First-principles data

* β-Sn3N4 [P63/m], -1.5% uniaxial strain along [11-20]: MACE-MPA-0 (machine-learned potential) strain energy per atom 1.342 meV per atom, stress along the uniaxial loading direction (positive for tension) -1.686 GPa
* 2H-CSi, +3% biaxial strain parallel to (0001): DFT-PBE strain energy per atom 31.69 meV per atom, avg. in-plane stress (+ = tension) 15.43 GPa
* Ba2NbO6Y [Fm-3m], +1% biaxial strain parallel to (111): PET-OMAD-S (machine-learned potential) strain energy per atom 2.124 meV per atom, avg. in-plane stress (+ = tension) 2.288 GPa
* ordered Sn0.25Si0.75O2 [Immm], -3% biaxial strain parallel to (010): DFT-PBE strain energy per atom 33.90 meV per atom, avg. in-plane stress (+ = tension) -20.91 GPa
* B1 AsLa, under biaxial strain of -3% in the (001) plane, other dimensions fixed: DFT-PBEsol strain energy per atom 34.66 meV per atom, avg. in-plane stress (+ = tension) -6.949 GPa
* BaHf2O6Sr [P4/mmm], under biaxial strain of +3% in the (001) plane, other dimensions fixed: PET-MAD-S 1.6+D3(BJ) (machine-learned potential) strain energy per atom 30.94 meV per atom, avg. in-plane stress (+ = tension) 10.89 GPa
* F4LiSc [R-3m], applied [0001]–[1-100] shear of +3%: DFT-PBE strain energy per atom 1.083 meV per atom, shear stress τ 1.027 GPa
* Ti2ZrS3Se3 [P3m1], +3% uniaxial strain along [1-100]: DFT (LDA) strain energy per atom 6.160 meV per atom, stress along the uniaxial loading direction (positive for tension) 3.292 GPa
* ordered Ga0.5Al0.5N [P3m1], +1% biaxial strain parallel to (0001): DFT-PBEsol strain energy per atom 2.879 meV per atom, avg. in-plane stress (+ = tension) 4.296 GPa
* ZnPbO2 [P4mm], +0.8% uniaxial strain along [110]: vdW-DF-cx (remark: doubtful: it relaxed to a cell whose proportions differ from the given one's by over 8%) strain energy per atom 0.589 meV per atom, stress along the uniaxial loading direction (positive for tension) 1.626 GPa
* Nb3S6Se2Sn, two-dimensional (2D) nanosheet, in-plane εxx = εyy = +3%: DFT-PBEsol strain energy per atom 13.98 meV per atom, mean in-plane 2D stress (positive = tensile) 2.122 N/m
* As2Ga2InSb [Imm2], under biaxial strain of +2% in the (001) plane, other dimensions fixed: DFT-PBEsol strain energy per atom 8.021 meV per atom, avg. in-plane stress (+ = tension) 2.338 GPa
* Ta3NbN4O4 [Cm], +3% biaxial strain in the (001) plane: MACE-MPA-0 (machine-learned potential) strain energy per atom 28.11 meV per atom, avg. in-plane stress (+ = tension) 10.54 GPa
* As5Ga4In2Sb [P3m1], uniaxial strain ∥ [11-20]: +2%, transverse dimensions constant: DFT-PBEsol strain energy per atom 3.118 meV per atom, stress along the uniaxial loading direction (positive for tension) 2.043 GPa
* As3Ga2In3P2 [R3m], +1% biaxial strain parallel to (0001): r2SCAN+rVV10 strain energy per atom 2.152 meV per atom, avg. in-plane stress (+ = tension) 1.371 GPa
* NbO8TiV2 [Pm], uniaxial strain ∥ [001]: +3%: PET-OMat-S (machine-learned potential) (remark: doubtful: it relaxed to a cell whose proportions differ from the given one's by over 8%) strain energy per atom 1.375 meV per atom, stress along the uniaxial loading direction (positive for tension) 0.625 GPa
* Cd4Se3Te [P3m1], -1.5% uniaxial strain along [0001]: bond-order (force field) strain energy per atom 1.331 meV per atom, stress along the uniaxial loading direction (positive for tension) -0.971 GPa
* h-BN, uniaxial strain ∥ [1-100]: +3.6%, transverse dimensions constant: rev-vdW-DF2 strain energy per atom 29.80 meV per atom, stress along the uniaxial loading direction (positive for tension) 29.12 GPa
* In3V3N8 [P-6], -1.6% biaxial strain in the (0001) plane: PET-OMat-S+D3(BJ) (machine-learned potential) strain energy per atom 4.191 meV per atom, avg. in-plane stress (+ = tension) -2.888 GPa
* quartz (O2Si) [P3_221], -3% biaxial strain parallel to (0001): non-SCC DFTB (tight binding) strain energy per atom 5.652 meV per atom, avg. in-plane stress (+ = tension) -2.621 GPa
* EuSnN2 [P3m1], -0.8% biaxial strain in the (0001) plane: MACE-MPA-0 (machine-learned potential) strain energy per atom 0.139 meV per atom, avg. in-plane stress (+ = tension) -0.164 GPa
* willemite-II Si3N4 [I-43d], +1.6% uniaxial strain along [001]: DFT-PBE strain energy per atom 1.833 meV per atom, stress along the uniaxial loading direction (positive for tension) 3.871 GPa
* C2KLaO6 [Cm], +3% biaxial strain parallel to (001): AM05 strain energy per atom 6.147 meV per atom, avg. in-plane stress (+ = tension) 2.333 GPa
* ordered W0.5Mo0.5S2 [P-6m2], +1% biaxial strain parallel to (0001): PBE+D3(BJ) strain energy per atom 2.907 meV per atom, avg. in-plane stress (+ = tension) 2.829 GPa